Simulation summary

PBEsol on r2SCAN geometries run on substitutional K on the Pd site in amorphous Pd₈₀Si₂₀, averaged over sites (remark: not checked against measurements; a learned potential made the glass; some hops differ from the host atom's; only 1 site gave a value; sites were chosen for an easy hop of the host's atom) finished: attractive interaction energy with a neighbouring Pd vacancy (negative if repulsive) = 1.20 eV
r2SCAN run on substitutional Nb on the Pd site in amorphous Pd₈₀Si₂₀, averaged over sites (remark: not checked against measurements; a learned potential made the glass; some hops differ from the host atom's; sites were chosen for an easy hop of the host's atom) finished: attractive interaction energy with a neighbouring Pd vacancy (negative if repulsive) = -0.08 eV
RPBE on r2SCAN geometries run on substitutional Zn on the Pd site in amorphous Pd₈₀Si₂₀, averaged over sites (remark: not checked against measurements; a learned potential made the glass; only 2 sites gave a value; sites were chosen for an easy hop of the host's atom) finished: attractive interaction energy with a neighbouring Pd vacancy (negative if repulsive) = 0.00 eV